DFT results

When Rh3ZrMg2 [P-3m1, no. 164] is calculated with DFT (r2SCAN), the ω_p is 4.53 eV, the RMS Fermi velocity is 6.81 ×10⁵ m/s, the ρ_0λ product is 17.2 ×10⁻¹⁶ Ω m², the lowest Drude plasma frequency is 4.26 eV, the plasma frequency along the direction where it is highest is 4.66 eV and the product of resistivity and electron mean free path along the most favourable axis is 16.4 ×10⁻¹⁶ Ω m².
When Ti2Zn2Al [Cmmm] is calculated with DFT (r2SCAN), the ω_p is 3.26 eV, the RMS Fermi velocity is 3.70 ×10⁵ m/s, the ρ_0λ product is 18.7 ×10⁻¹⁶ Ω m², the lowest Drude plasma frequency is 2.49 eV, the plasma frequency along the direction where it is highest is 4.34 eV and the product of resistivity and electron mean free path along the most favourable axis is 11.4 ×10⁻¹⁶ Ω m².
We ran DFT (r2SCAN) on PdCu6Zn2 [C2/m] and found that its ω_p is 7.76 eV, its RMS Fermi velocity is 9.92 ×10⁵ m/s, its ρ_0λ product is 8.50 ×10⁻¹⁶ Ω m², its lowest Drude plasma frequency is 6.40 eV, its plasma frequency along the direction where it is highest is 8.42 eV and its product of resistivity and electron mean free path along the most favourable axis is 7.33 ×10⁻¹⁶ Ω m².
When Al2Au2Ag7 [C2/m, no. 12] is calculated with DFT (r2SCAN), the ω_p is 6.31 eV, the RMS Fermi velocity is 10.3 ×10⁵ m/s, the ρ_0λ product is 13.2 ×10⁻¹⁶ Ω m², the lowest Drude plasma frequency is 5.41 eV, the plasma frequency along the direction where it is highest is 7.18 eV and the product of resistivity and electron mean free path along the most favourable axis is 10.5 ×10⁻¹⁶ Ω m².
When Ga4RhCo3 [Pmmm, no. 47] is calculated with DFT (r2SCAN), the ω_p is 3.79 eV, the RMS Fermi velocity is 4.76 ×10⁵ m/s, the ρ_0λ product is 18.5 ×10⁻¹⁶ Ω m², the lowest Drude plasma frequency is 3.63 eV, the plasma frequency along the direction where it is highest is 4.07 eV and the product of resistivity and electron mean free path along the most favourable axis is 15.4 ×10⁻¹⁶ Ω m².
When Cu8Sc3 [C2/m, no. 12] is calculated with DFT (r2SCAN), the ω_p is 4.01 eV, the RMS Fermi velocity is 4.38 ×10⁵ m/s, the ρ_0λ product is 14.9 ×10⁻¹⁶ Ω m², the lowest Drude plasma frequency is 2.86 eV, the plasma frequency along the direction where it is highest is 4.67 eV and the product of resistivity and electron mean free path along the most favourable axis is 11.3 ×10⁻¹⁶ Ω m².
We ran DFT (r2SCAN) on Ga8Ba3 [Immm, no. 71] and found that its ω_p is 2.71 eV, its RMS Fermi velocity is 4.44 ×10⁵ m/s, its ρ_0λ product is 35.7 ×10⁻¹⁶ Ω m², its lowest Drude plasma frequency is 1.91 eV, its plasma frequency along the direction where it is highest is 3.11 eV and its product of resistivity and electron mean free path along the most favourable axis is 27.9 ×10⁻¹⁶ Ω m².
We ran DFT (r2SCAN) on Au2MgBa5 [I4/mcm, no. 140] and found that its ω_p is 1.49 eV, its RMS Fermi velocity is 2.03 ×10⁵ m/s, its ρ_0λ product is 48.6 ×10⁻¹⁶ Ω m², its lowest Drude plasma frequency is 1.40 eV, its plasma frequency along the direction where it is highest is 1.54 eV and its product of resistivity and electron mean free path along the most favourable axis is 46.7 ×10⁻¹⁶ Ω m².
When SnZrSc2B [P4/mmm, no. 123] is calculated with DFT (r2SCAN), the ω_p is 3.03 eV, the RMS Fermi velocity is 4.11 ×10⁵ m/s, the ρ_0λ product is 22.2 ×10⁻¹⁶ Ω m², the lowest Drude plasma frequency is 2.89 eV, the plasma frequency along the direction where it is highest is 3.30 eV and the product of resistivity and electron mean free path along the most favourable axis is 18.5 ×10⁻¹⁶ Ω m².
We ran DFT (r2SCAN) on InPd2Sr5 [I4/mcm, no. 140] and found that its ω_p is 1.84 eV, its RMS Fermi velocity is 3.90 ×10⁵ m/s, its ρ_0λ product is 59.1 ×10⁻¹⁶ Ω m², its lowest Drude plasma frequency is 1.83 eV, its plasma frequency along the direction where it is highest is 1.86 eV and its product of resistivity and electron mean free path along the most favourable axis is 56.6 ×10⁻¹⁶ Ω m².
We ran DFT (r2SCAN) on MgCa2 [Cmcm, no. 63] and found that its ω_p is 3.78 eV, its RMS Fermi velocity is 4.77 ×10⁵ m/s, its ρ_0λ product is 18.0 ×10⁻¹⁶ Ω m², its lowest Drude plasma frequency is 3.66 eV, its plasma frequency along the direction where it is highest is 3.85 eV and its product of resistivity and electron mean free path along the most favourable axis is 17.1 ×10⁻¹⁶ Ω m².
We ran DFT (r2SCAN) on AlGaMg3 [Immm, no. 71] and found that its ω_p is 5.22 eV, its RMS Fermi velocity is 7.98 ×10⁵ m/s, its ρ_0λ product is 15.4 ×10⁻¹⁶ Ω m², its lowest Drude plasma frequency is 4.25 eV, its plasma frequency along the direction where it is highest is 5.87 eV and its product of resistivity and electron mean free path along the most favourable axis is 13.3 ×10⁻¹⁶ Ω m².
When SnY6As2S3 [C2/m, no. 12] is calculated with DFT (r2SCAN), the ω_p is 3.81 eV, the RMS Fermi velocity is 6.56 ×10⁵ m/s, the ρ_0λ product is 23.6 ×10⁻¹⁶ Ω m², the lowest Drude plasma frequency is 3.74 eV, the plasma frequency along the direction where it is highest is 3.93 eV and the product of resistivity and electron mean free path along the most favourable axis is 22.6 ×10⁻¹⁶ Ω m².
We ran DFT (r2SCAN) on Mg14AlSi [Amm2] and found that its ω_p is 5.07 eV, its RMS Fermi velocity is 7.62 ×10⁵ m/s, its ρ_0λ product is 15.4 ×10⁻¹⁶ Ω m², its lowest Drude plasma frequency is 4.74 eV, its plasma frequency along the direction where it is highest is 5.36 eV and its product of resistivity and electron mean free path along the most favourable axis is 13.9 ×10⁻¹⁶ Ω m².
When SrAu2In2 [P4/nmm] is calculated with DFT (r2SCAN), the ω_p is 5.07 eV, the RMS Fermi velocity is 7.67 ×10⁵ m/s, the ρ_0λ product is 15.2 ×10⁻¹⁶ Ω m², the lowest Drude plasma frequency is 3.71 eV, the plasma frequency along the direction where it is highest is 5.63 eV and the product of resistivity and electron mean free path along the most favourable axis is 12.1 ×10⁻¹⁶ Ω m².
When Ga2Pt8Ta [C2/m, no. 12] is calculated with DFT (r2SCAN), the ω_p is 3.07 eV, the RMS Fermi velocity is 2.84 ×10⁵ m/s, the ρ_0λ product is 16.7 ×10⁻¹⁶ Ω m², the lowest Drude plasma frequency is 2.81 eV, the plasma frequency along the direction where it is highest is 3.25 eV and the product of resistivity and electron mean free path along the most favourable axis is 14.8 ×10⁻¹⁶ Ω m².